When Fe incorporated on the Ga sublattice next to Mg incorporated on the Ga sublattice in monoclinic Ga2O3 (charge +1, spin 3/2, on the Ga site with 6 O at a mean 2.00 Å and the Ga site with 6 O at a mean 2.00 Å, about C1 symmetry, nucleus: O with 1 Fe at 1.91 Å, 2 Ga at 1.91 to 2.07 Å and 1 Mg at 2.20 Å, 1.91 Å from the atom with the most spin) is calculated with DFT-HSE06 (remark: the ground state is unsure), the isotropic ¹⁷O hyperfine constant A_iso is -3.31 MHz, the ¹⁷O dipolar hyperfine coupling T (A∥ = a_iso + 2T) is 4.22 MHz, the ¹⁷O quadrupole coupling constant is -6.26 MHz, the EFG asymmetry (Vxx − Vyy)/Vzz is 0.68, the Voronoi spin population of the atom is -0.019 electrons and the net s-electron spin within the atom's projector augmented-wave sphere is 0.001 electrons. When Ni(PF3)4 adsorbed on (111)-oriented, Ni/Si-terminated NiSi after prior adsorption of 1.9 PF3 per nm² (1.54 nm² cell) is calculated with rev-vdW-DF2 (remark: this method missed its lab check on clean surfaces), the adsorption energy E_ads (negative = bound) is -0.67 eV and the adsorption energy penalty vs. the clean surface (positive = weaker binding) is -0.14 eV.